DFT results

Crystal; Case; Method; Remark; Result
Ga vacancy with added 2 H near the interface of Al2O3 on As-terminated In0.5Ga0.5As(001); at a depth of 5.4 Å in In0.5Ga0.5As, measured from interface 1 between its upper As-terminated (001) face and Al2O3; HSE; one site in one model; net magnetic moment (spin only) in charge state -1 0.00 μ_B
C interstitial near the nitrided SiO2/4H-SiC interface on the polar (0001) and (000-1) faces; 0.6 Å into the amorphous SiO2 from interface 2, the C face, (000-1), of 4H-SiC against nitrided SiO2, bonded to 1 N + 1 O + 1 Si at charge +2, bonded to 1 N + 1 O + 2 Si at charge -2; HSE; one site in one model; "net magnetic moment (spin only) in charge state +2 0.00 μ_B; distance from the C atom to its nearest bonded neighbor, O, in the +2 charge state 1.274 Å; net atomic charge on the C atom from IAO population analysis, charge state +2 0.23 e"
interstitial Fe near the Si4O5N2/Si(001) interface; 0.2 Å into the Si from interface 2, bonded to 1 N + 4 Si at charge +2, bonded to 1 N + 5 Si at charge -1; HSE; one site in one model; "net magnetic moment (spin only) in charge state 0 2 μ_B; distance from the Fe atom to its nearest bonded neighbor, H, in the 0 charge state 1.730 Å; net atomic charge on the Fe atom from IAO population analysis, charge state 0 0.59 e; largest atomic Hirshfeld spin population, on Fe, charge state 0 2.33 μ_B"
interstitial O near the interface of amorphous HfO2 on amorphous InGaZn4O7; 0.5 Å into the amorphous InGaZn4O7 from interface 1, bonded to 1 Ga + 1 In + 2 Zn at charge 0, bonded to 1 Ga + 1 In + 2 Zn at charge -2; HSE; "one site in one model; the defect moves or rebonds away from this site"; "net magnetic moment (spin only) in charge state 0 0.00 μ_B; distance from the O atom to its nearest bonded neighbor, Ga, in the 0 charge state 1.909 Å; net atomic charge on the O atom from IAO population analysis, charge state 0 -1.04 e"
O vacancy near the interface of HfO2/SiO2 on Si(001) (model 2); 0.3 Å deep in a-HfO2, measured from interface 3, the 2nd SiO2/HfO2 interface, 3-fold Hf-coordinated site; HSE; one site in one model; "net magnetic moment (spin only) in charge state +1 1 μ_B; d_min(Hf–Hf) across the vacancy, q = +1 3.45 Å; largest atomic Hirshfeld spin population, on Hf, charge state +1 0.36 μ_B"
vacant Ge site near the boundary between SiO2 and a Ge(001) substrate; Ge side of interface 1, 4.9 Å in, site bound to 4 Ge; HSE; one site in one model; "net magnetic moment (spin only) in charge state -3 1 μ_B; d_min(Ge–Ge) across the vacancy, q = -3 3.04 Å; largest atomic Hirshfeld spin population, on Ge, charge state -3 0.24 μ_B"
O on N's site with added H near the interface of Si3N4 on the polar faces of Al0.25Ga0.75N; depth 4.1 Å in Al0.25Ga0.75N from interface 1 between metal-polar (0001) Al0.25Ga0.75N and Si3N4; HSE; "one site in one model; the passivant doesn't stay bonded at the defect; its depth differs with its charge"; net magnetic moment (spin only) in charge state +2 0.00 μ_B
an O vacancy near the interface of amorphous La2O3 on amorphous SiO2; 4.4 Å into the amorphous SiO2 from interface 1, at a site bonded to 2 Si; HSE; one site in one model; "net magnetic moment (spin only) in charge state 0 0.00 μ_B; d_min(Si–Si) across the vacancy, q = 0 2.41 Å"
O vacancy with 2 neighboring O replaced by 2 N, near the a-HfO2/a-In2O3 interface; 2.0 Å deep in a-HfO2, measured from interface 1; HSE; one site in one model; "net magnetic moment (spin only) in charge state +5 1 μ_B; largest atomic Hirshfeld spin population, on N, charge state +5 0.50 μ_B"
As vacancy in the interfacial region of pseudomorphic Al0.25Ga0.75As on GaAs(001); 3.5 Å deep in GaAs, measured from interface 1, 4-fold coordinated by Ga; HSE; one site in one model; "net magnetic moment (spin only) in charge state -1 0.00 μ_B; d_min(Ga–Ga) across the vacancy, q = -1 2.79 Å"
single Br atom on free-standing 1L h-BN with a single B vacancy rimmed by 3 substitutional O atoms; at the maximum of the minimum-energy path through the sheet; RPBE-D3(0) on r²SCAN+rVV10 geometries; bonds of the sheet break open; total magnetic moment μ_tot (spin contribution) 1 μ_B
near-interface Ga vacancy, HfO2 on (110) GaAs; site 1.1 Å inside GaAs from interface 2, where the lower (110) face of GaAs meets HfO2, with 3 As and 1 O nearest neighbours; HSE; one site in one model; "net magnetic moment (spin only) in charge state -3 0.00 μ_B; shortest O–As separation across the vacancy, charge state -3 3.44 Å"